Computed values

compound & theory & remark & minimum adatom–Cu distance in the ground-state adsorption geometry [angstrom] & z$_{ad}$ − z$_{top}$(clean) at the lowest-energy site [angstrom] & QTAIM (Bader) charge at the minimum-energy site [e] & Hirshfeld spin moment (absolute value) of the adsorbed atom at its global-minimum adsorption site [Bohr magnetons] \\
\hline
a single Cu adatom on Cu(111) with Ge in a quarter of its top layer & r²SCAN+rVV10 & the added element's arrangement is assumed & 2.36 & 1.65 & 0.08 & 0.00 \\